rhombohedral Al4Hf2ZrC6 (aluminum hafnium zirconium carbide) (space group R3m, no. 160), neutral V_{C} defect (site 3 of 6), pure-element reservoirs, 52-atom supercell | PBEsol | formation enthalpy: 0.87 eV
C15 TiCo2 (space group Fd-3m), Hf substituting for Ti, 1 in 8 | optB88-vdW | electronic density of states near the Fermi level (within about 0.4 eV): 1.402 states/eV per atom
tetragonal LaRu2GeP (space group I4mm, no. 107), neutral La_{i} defect, pure-element reservoirs, 25-atom supercell | optB86b-vdW (remark: doubtful: it includes the strain energy of another functional's geometry) | formation enthalpy: 6.02 eV
CaPtGe (space group P21/c), (001) surface, 3.5 Å film | PET-OMAD-S (machine-learned potential) | γ_surf: 1.23 J/m²